Simulation summary

compound	symmetry	case	theory	remark	result
hexagonal ZrCu2Ga(10-10) slab	P6_3/mmc	10.8 Å thick film	DFT-PBEsol	-	surface energy per unit area 2.29 J/m^2
scheelite-type NdAsO4(001) slab	-	5.7 Å thick film	SCAN+rVV10	doubtful: it includes the strain energy of another functional's geometry	surface energy per unit area 0.99 J/m^2
triclinic LaRhAl11	P-1	-	WC	-	density of states N(E) averaged over approximately E_F ± 0.4 eV 0.414 states/eV per atom
hexagonal Cu2Si	P-62m	V_Si× defect (site 1 of 2), 27-atom supercell	DFT-r2SCAN	-	density of states N(E) averaged over approximately E_F ± 0.4 eV 0.249 states/eV per atom
tetragonal MgCoGe(100) slab	P4/nmm	17.3 Å thick film	DFT-PBEsol	-	surface energy per unit area 1.52 J/m^2
rhombohedral Hf8C5N3	R-3m	V_C× defect (site 2 of 3), 32-atom cell, chemical potentials of the pure elements	SCAN+rVV10	doubtful: it includes the strain energy of another functional's geometry	formation energy E_f 2.12 eV
cubic Cr4Fe8AlGa3	P-43m	-	optPBE-vdW	doubtful	density of states N(E) averaged over approximately E_F ± 0.4 eV 0.903 states/eV per atom; spin polarization around the Fermi energy -16.13 %; maximum atom-resolved spin moment 2.403 μ_B
K2BaCd2Te4	P-1	Hg substituting for Cd, 1 in 6	r²SCAN+D4	-	energy of substitution 0.69 eV
orthorhombic Zr2O2TeS	Imma	-	r²SCAN+D3(BJ)	doubtful: the cell and its end members may not have kept one structure	energy of mixing ΔE_mix (reference states: ZrOTe and ZrOS, both in space group P4/nmm) 52.63 meV atom⁻¹
BaCo2Ga5	Immm	-	r²SCAN+rVV10	-	density of states N(E) averaged over approximately E_F ± 0.2 eV 0.518 states/eV per atom
rhombohedral AgAl7(11-20) slab	R-3m	7.2 Å thick film	DFT-r2SCAN	-	surface energy per unit area 1.02 J/m^2
MgSc2Hf	P4/mmm	(110) surface, 4.5 Å film	DFT-r2SCAN	-	work function Φ 3.34 eV
triclinic SnGe5C2	P1	V_Sn× defect, 32-atom cell, chemical potentials of the pure elements	DFT-PBEsol	-	formation energy E_f 2.56 eV
hexagonal Ta3PbS6	P6_3/mcm	V_Ta× defect (site 2 of 2), 40-atom cell, chemical potentials of the pure elements	DFT-r2SCAN	-	formation energy E_f 4.70 eV
tetragonal VRu3Si2	P4/mmm	Ru_V× defect, 24-atom supercell	DFT-r2SCAN	doubtful: the result may have an error that comes from the set-up or the analysis	mean outward relaxation of the nearest neighbours around the defect 0.015 angstrom
trigonal Pt5Se6Te4	P-3m1	Nb_Pt defect (next to 3 Se and 3 Te), 1 of 20 replaced	vdW-DF2	-	density of states N(E) averaged over approximately E_F ± 0.4 eV 0.377 states/eV per atom
tetragonal Rh2PdZn3	P4/mmm	-	optB88-vdW	-	computed E_gap 0.00 eV
Rb4IrO4	C2/m	neutral O interstitial, 36-atom cell	r²SCAN+rVV10	-	net spin magnetic moment per cell 12 μ_B; maximum atom-resolved spin moment 1.347 μ_B
cubic Cs2RbFeF6(110) slab	Fm-3m	6.5 Å thick film	r²SCAN+rVV10	-	computed E_gap 2.84 eV
hexagonal MoSi2C3	P6_3mc	N_C defect (next to 3 Mo and 1 Si), 1 of 24 replaced	OFR2	-	density of states N(E) averaged over approximately E_F ± 0.4 eV 0.330 states/eV per atom
orthorhombic LaTiO3	-	-	PBEsol+DMFT	-	maximum long-time d-shell magnetic moment in the paramagnetic phase 0.419 μ_B; highest instantaneous on-site magnetic moment of the d electrons 1.349 μ_B
rhombohedral K5F4Cl	R-3m	V_F× defect (site 1 of 2), 40-atom supercell	DFT-r2SCAN	-	mean outward relaxation of the nearest neighbours around the defect 0.111 angstrom; largest host-atom relaxation distance 0.120 angstrom
Zn2In2S5	R3m	P substituting for S (next to 1 Zn), 1 in 20	rev-vdW-DF2	doubtful: the moment doesn't fit the electron count, so bands are partly filled on this k-mesh	net spin magnetic moment per cell 0.569 μ_B; maximum atom-resolved spin moment 0.113 μ_B
Pd2Au2AgCu2	C2/m	-	DFT-r2SCAN	-	lattice parameter along the a axis 8.872 angstrom; cell length b 4.001 angstrom; length of lattice vector c 5.955 angstrom; density ρ 13.28 g/cc; mean NN distance 2.661 angstrom; lattice parameter β (conventional cell) 95.28 °